| Formula | Space group | Theory | Remark | Electron effective mass [m_e] |
|---|---|---|---|---|
| GaCuSTe | I212121 | HISS | - | 0.19 |
| Ga2ScN3 | Imm2 | GGA-PBEsol | - | 0.30 |
| Al3InP3Sb | P3m1 | r²SCAN | doubtful | 0.35 |
| GaCdSbS | R3m | MVS | - | 0.21 |
| Cd5HgS4Se2 | P3m1 | r²SCAN | - | 0.11 |
| CaOBr | C2/m | optB88-vdW | doubtful | 1.98 |
| Sc2YLa5O12 | P1 | r²SCAN | - | 0.71 |
| Hg3CdMgO5 | P1 | r²SCAN | - | 0.35 |
| TaRb2SI5 | I4mm | r²SCAN | doubtful | 0.95 |
| Al4ScSb3P2 | P1 | r²SCAN | doubtful | 0.60 |
| PtNiGeO6 | Cm | LDA+U | - | 1.60 |
| NaLiRaSnSe4 | I-4 | mBEEF | - | 0.69 |